When ordered Ga0.25Al0.75N [Cm] (Cm order) is calculated with DFT (LDA) (remark: doubtful: it includes the strain energy of another functional's geometry), the relative energy taking the Pm atomic ordering with 38% unlike-species pairs as zero is 1.198 meV atom⁻¹.